DFT-HSE06 gives a (100) slab of SrRhPdP2 (No. 119) (6.2 Å film) a density of states within about 0.2 eV of the Fermi level of 0.326 states/eV per atom.

BEEF-vdW gives F substituting for O in Cs3PtO4 (I4/mmm) (1 in 16) a density of states within about 0.4 eV of the Fermi level of 0.884 states/eV per atom.

DFT (LDA) gives a (101) slab of CaRuP (No. 129) (10.4 Å film) (remark: doubtful: it includes the strain energy of another functional's geometry) a surface energy of 1.29 J/m2.

SevenNet-l3i5 (machine-learned potential) gives Sc3Zr2N4 (R-3m) an elastic constant C44 of 56.80 GPa, a Poisson's ratio (Hill average) of 0.293, a longitudinal speed of sound in a polycrystal of 7.084 km/s, a transverse speed of sound in a polycrystal of 3.835 km/s and an elastic Debye temperature of 535.6 K.

DFT-PBEsol predicts that Zr substituting for Ti (site 2 of 2) in Ti4TaV3C4 (R3m) (1 in 8) has a substitution energy of 0.34 eV.

DFT-r2SCAN gives Pb on the Li site in LiCa2NTe (No. 123) (1 in 6) a lattice constant a of 4.911 Å, a lattice constant c of 4.351 Å, a mean distance from the doped site to its 2 nearest neighbours of 2.498 Å and a change in volume per atom of 2.853 %.

MACE-MPA-0 (machine-learned potential) gives LaAg2Sn (No. 194) (remark: without LO-TO splitting) a highest zone-center phonon frequency of 119 cm-1.

r2SCAN+rVV10 predicts that Cu on the Rh site (next to 4 Rh, 8 Ti and 2 V) in Ti6VRh5 (No. 12) (1 in 15) has a density of states within about 0.4 eV of the Fermi level of 0.785 states/eV per atom.

PET-OMat-S (machine-learned potential) gives In2Ga2Al2P3Sb2As (No. 1) a shear modulus (Hill average) of 29.40 GPa, a Young's modulus (Hill average) of 74.62 GPa, a highest zone-centre vibration of the computed cell of 344.6 cm⁻¹, an energy of mixing from In4Al2P3Sb2As and Ga4Al2P3Sb2As in the R3 structure of 25.43 meV/atom, a Poisson's ratio (Hill average) of 0.269 and a Vickers hardness (empirical estimate) of 4.439 GPa.

DFT-r2SCAN gives Pd substituting for Au (site 1 of 3) in PtAu3 (Pmm2) (1 in 24) a density of states within about 0.4 eV of the Fermi level of 0.421 states/eV per atom.

DFT-PBEsol predicts that C on the N site in K2N2F (No. 2) (1 in 14) (remark: doubtful: the cell isn't fully relaxed) has a substitution energy of 0.10 eV.

SevenNet-l3i5 (machine-learned potential) gives a neutral H interstitial defect in hcp ruthenium (36-atom cell, from the pure elements) a formation energy of 1.08 eV.

DFT-r2SCAN predicts that neutral Ag on the Te site (site 2 of 2) in Ag5BiTe6 (No. 12) (36-atom cell) has a mean outward shift of the defect site's first shell of neighbours of -0.062 Å and a largest shift of a host atom of 0.448 Å.

DFT-r2SCAN predicts that Sn4BiAsP (No. 11) has a theoretical band gap of 0.00 eV.

DFT-HSE06 predicts that a (001) slab of lanthanum vanadate (No. 88) (8.9 Å film) has an ionization energy of 7.82 eV.

DFT-PBEsol predicts that Pd4MnPt5Ni4 (No. 38) has a density of 14.87 g/cm³, a mean distance to the nearest neighbour of 2.586 Å, a lattice constant a of 3.833 Å, a lattice constant b of 3.837 Å, a lattice constant c of 25.67 Å and a mean distance from Pt to its 12 nearest neighbours of 2.719 Å.

TASK gives a (101) slab of Sc5Ni4Zn (No. 123) (12.4 Å film) a theoretical band gap of 0.00 eV.

DFT-r2SCAN predicts that Au on the Cu site (site 2 of 2) in Cu3Zn (No. 139) (1 in 24) has a substitution energy of -0.09 eV.

DFT-r2SCAN gives Hf on the Sr site (11-fold site) in Sr6PtBi2 (No. 189) (1 in 18) a density of states within about 0.4 eV of the Fermi level of 0.564 states/eV per atom.

DFT-HSE06 predicts that a neutral missing La atom in La4PdNi (No. 124) (24-atom cell, from the pure elements) (remark: doubtful: it includes the strain energy of another functional's geometry) has a formation energy of 0.83 eV.

PBEsol+DMFT predicts that Ga on the Pd site in PdCoO2 delafossite (1 in 7) has a largest lasting moment of a d shell in the paramagnet of 0.090 μB and a largest instantaneous moment of a d shell of 1.020 μB.

SG4 gives ZrCoSi (No. 62) a theoretical band gap of 0.00 eV.

MACE-MPA-0 (machine-learned potential) gives neutral Ta on the Fe site in TaFeAs (No. 62) (24-atom cell, from the pure elements) a formation energy of 1.52 eV.

rev-vdW-DF2 gives Pb on the Si site (next to 4 Mn and 1 Si) in MnFeSi4 (No. 123) (1 in 36) (remark: doubtful: it includes the strain energy of another functional's geometry) a substitution energy of 3.22 eV.